{"formula": "hydroxylated (101) face of α-cristobalite SiO2 with 4.9 OH nm⁻² present as single silanols", "case": "band of the C-C stretch of CH bonded to two C and Ru (mixed with the bend of CH bonded to two C and Ru; the higher in wavenumber of 2 such; 2 modes per cell) at the reacting site after the step O-H* + RuCp2 → O-Ru(C5H5)* + CpH, 1.6 nm² cell", "xc": "rev-vdW-DF2", "remark": "such values missed their lab check in r2SCAN+rVV10; the product may have lower forms", "harmonic wavenumber (intensity-weighted mean) [cm-1]": 1341}